Calculated properties

## lone Bi ad-atom on Mo(110)
r2SCAN+rVV10 results
shortest adatom–Mo bond length at the saddle point of the hop with the lowest activation energy: 2.77 Å
perpendicular height at the transition state for the most favourable hop, referenced to the clean surface's highest atom: 2.34 Å
Bader charge at the saddle point of the lowest-barrier hop: -0.22 e
absolute Hirshfeld spin moment of the adatom at the saddle point of the easiest hop: 0.00 Bohr magnetons